Computed values

## monoclinic Pd3NaAsP5 (space group Cc)
DFT-r2SCAN results
magnetic moment: 0.00 μB/atom

## monoclinic PtNa2Te3 (space group C2/m)
r²SCAN+rVV10 results
ρ: 6.33 g/cc
decomposition energy ΔEd (compound minus competing phases): 104 meV atom⁻¹
cohesive energy: 3.29 eV atom⁻¹

## trigonal Nb2Ti2In2N3 (space group P-3m1)
DFT-r2SCAN results
enthalpy of formation: -1.15 eV atom⁻¹

## Ca4V2O9 (space group P21/m), (100) surface
r²SCAN+U results
surface energy γ: 0.50 J/m²

## ScNiPt6 (space group Fm-3m), (211) surface
DFT-r2SCAN results
surface energy γ: 1.93 J/m²

## (011)-oriented orthorhombic ZnLi2Se2 surface (space group Pmm2)
r²SCAN+rVV10 results
remark: may be polar
surface energy γ: 0.54 J/m²

## (10-13)-oriented trigonal ZrSc5N4 surface (space group P-3m1)
r²SCAN+rVV10 results
vacuum work function: 3.00 eV

## (110)-oriented orthorhombic TaCuN2 surface (space group Pna2_1)
DFT-r2SCAN results
surface energy γ: 1.24 J/m²

## orthorhombic GaMo15W16 (space group Immm)
DFT-r2SCAN results
enthalpy of formation: 0.01 eV atom⁻¹

## (210)-oriented tetragonal AlOs4TaTiSc surface (space group P4/mmm)
DFT-PBEsol results
surface energy γ: 3.23 J/m²

## orthorhombic Sn3Hg5La2 (space group Cmmm)
DFT-r2SCAN results
bulk modulus B: 52 GPa

## K2Si2O5 (space group Ibam)
DFT-r2SCAN results
magnetic moment: 0.00 μB/atom

## rhombohedral InBO3 (space group R3)
DFT-r2SCAN results
calculated smallest direct band-gap energy Eg,dir: 3.25 eV

## (101)-oriented orthorhombic MnMg2N2 surface (space group Ibca)
r²SCAN+rVV10 results
surface energy γ: 1.71 J/m²

## Zr5Ge3 (space group I4/mcm)
DFT-r2SCAN results
magnetic moment: 0.00 μB/atom

## LiSr3AlSb2Se2 (space group P21/c)
r²SCAN+rVV10 results
enthalpy of formation: -1.51 eV atom⁻¹

## tetragonal TaSnBaNaO6 (space group P4/nmm)
DFT-r2SCAN results
bulk modulus B: 179 GPa

## (10-1)-oriented monoclinic TaBiSr2O6 surface (space group P2_1/c)
DFT-r2SCAN results
surface energy γ: 0.72 J/m²

## monoclinic Pt26Sc5Te10 (space group P2/m)
DFT-r2SCAN results
V/N: 22.3 Å³/atom

## (130)-oriented orthorhombic Zr4ON3 surface (space group Cmmm)
DFT-r2SCAN results
surface energy γ: 1.93 J/m²

## (001)-oriented orthorhombic Ga2ZnTi surface (space group Pmma)
DFT-r2SCAN results
vacuum work function: 4.06 eV

## (100)-oriented orthorhombic B10O9N4 surface (space group Amm2), different surface termination
DFT-r2SCAN results
surface energy γ: 0.04 J/m²

## triclinic N8H32SeO31I8 (space group P1)
HSE06+D3 results
calculated electronic band gap: 2.93 eV

## Ca5ScS6 (space group P-3m1)
DFT-r2SCAN results
enthalpy of formation: -2.38 eV atom⁻¹

## Zr3Ni2Si3 (space group Pnma), (101) surface, no spin
DFT-r2SCAN results
vacuum work function: 3.39 eV

## monoclinic V2O5 (space group C2/m)
r²SCAN+U+rVV10 results
calculated electronic band gap: 1.78 eV
experiment: V2O5 (phase not stated): optical gap 2.2 eV (undoped)

## monoclinic ZnLi4Ge2Te3S4 (space group C2)
r²SCAN+rVV10 results
V/N: 23.4 Å³/atom

## tetragonal InAgTe2 (space group I-42d)
r²SCAN+rVV10 results
ρ: 5.93 g/cc
decomposition energy ΔEd (compound minus competing phases): -20 meV atom⁻¹
cohesive energy: 3.03 eV atom⁻¹
experiment: density 6.12 g/cm³ (chalcopyrite, X-ray), cohesive energy 2.68 eV per atom (mass spectrometry)

## trigonal Zn15Sr8SiP16 (space group P3m1)
LAK results
ρ: 4.32 g/cc
decomposition energy ΔEd (compound minus competing phases): 62 meV atom⁻¹
density of states at the Fermi level: 0.10 per eV per atom

## rhombohedral Bi (space group R-3m)
r²SCAN+rVV10 results
bulk modulus B: 35 GPa
experiment: bulk modulus 32.7 GPa (trigonal, single crystal, 295 K, Reuss value from single-crystal elastic constants)

## tetragonal CuBS2 (space group I-42d)
DFT-r2SCAN results
bulk modulus B: 123 GPa

## CdZnGaAsS2 (space group P3m1)
DFT-HSE06 results
calculated smallest direct band-gap energy Eg,dir: 1.58 eV